When the etch step *GaF + *N + HF(g) + H2O(g) → *GaF-F + *N-H + H2O(g) (HF splitting its H-F bond over GaF and N, with H2O as the proton's relay) on GaN(10-10), with one F on each top Ga and one H on each top N (0.99 nm^2 surface supercell) is calculated with rev-vdW-DF2//r2SCAN+rVV10 (remark: not checked against measurements), the total adsorption energy of both molecules before reaction, negative if bound is -1.17 eV, the energy of the separated products relative to the separated reactants is 0.36 eV and the ΔE from separated reactants to adsorbed products, prior to desorption is 1.11 eV.
When an O atom (bonded to 2 In and 1 Ga; 2.02 Å from the defect) at interstitial H (charge +1; as a hydroxyl; nearest metals Zn at 2.6 Å, Ga at 2.6 Å, Zn at 2.7 Å, In at 2.8 Å and In at 3.2 Å) in amorphous phase of InGaZnO₄ (3 K/ps quench) is calculated with r2SCAN (remark: not checked against measurements; a learned potential made the glass; includes a lasting rearrangement of the glass; without the cell's charged background, about 0.2 eV higher per unit of positive charge; with the core hole its sign may differ), the O 1s binding energy shift in the initial-state approximation, relative to the O mean in the pristine film is -0.08 eV and the initial-state O 1s core-level shift (CLS) from the same atom's binding energy in the pristine structure is 0.10 eV.
We ran harmonic transition-state theory on r2SCAN+rVV10//rev-vdW-DF2 on the loss of one Cl atom from adsorbed SiCl₂(CH₃)₂ to the Ru(0001) surface, leaving SiCl(CH₃)₂* and Cl* (remark: the same calculation in rev-vdW-DF2 missed its lab check on barriers) and found that its log₁₀ of the forward rate constant k_f (s⁻¹) at 200 °C is 5.3, its log₁₀ of the forward rate constant k_f (s⁻¹) at 300 °C is 6.5, its log₁₀ of the forward rate constant k_f (s⁻¹) at 400 °C is 7.4, its log10 of the reverse rate constant in s⁻¹ at 300 °C, per site at unit coverages is -9.1 and its base-10 logarithm of the reactive sticking coefficient at 300 °C is -2.1.
When an In atom (with a share of the trapped electrons; neighbours O at 2.05, 2.09, 2.15 and 2.23 Å; nearest metal In at 2.91 Å; 2.16 Å from the defect) at an O vacancy holding one H (charge -1; as H on metal; the missing O was bonded to 3 In and 1 Ga; nearest metals In at 1.7 Å, Ga at 2.2 Å, In at 2.2 Å, Ga at 2.5 Å and Ga at 3.5 Å) in amorphous In-Ga oxide (In:Ga = 2:1) is calculated with r2SCAN (remark: a learned potential made the glass; metals trap two of the electrons, and in HSE06 such forms are almost never as stable as charge +1), the change in atomic-sphere s occupancy Δn_s (same atom, with the defect minus without) is 0.05.